transition-state theory on HSE06-D3(BJ)//r2SCAN+rVV10 run on methylated amorphous SiO₂ with 2.8 Si-CH₃/nm² and 1.4 OH/nm² (model of SiOCH), reaction phenol → OPh* + H* (by O-H scission, opening one of the surface's Si-O bonds), 1.45 nm² slab cell, gas phase at 10 Pa (remark: r2SCAN+rVV10 missed its lab check on sticking probabilities; one patch of a glass that a learned potential made; the product can fall back, so it assumes a further step that takes 1 s; the slab may have a lower form) finished: log10 of the net turnover frequency in s⁻¹ at 150 °C, neglecting competing reactions = -3.9, log10 of the net turnover frequency in s⁻¹ at 250 °C, neglecting competing reactions = -5.6, log10 of the net turnover frequency in s⁻¹ at 350 °C, neglecting competing reactions = -6.8, log10 of the net turnover frequency in s⁻¹ at 450 °C, neglecting competing reactions = -7.8